According to DFT-PBEsol, a (001)-oriented film of CoO (ca. 12 Å thick, outermost cobalt exchanged for magnesium) has a ⟨dNN⟩ of 2.049 Å, a distance between the outermost atomic planes of 10.51 Å and a nearest-neighbour distance from a substitution site to the rest of the slab of 2.031 Å. According to PET-OMat-S (machine-learned potential), the SnHfO4(110) surface in #109 (9.7 Å thin film) has a surface energy of 1.19 J m-2.